At the r2SCAN level, a Sr_Sc center (site 1 of 2) in cubic scandium oxide (#206) (1 in 16) shows a substitution energy of 5.43 eV.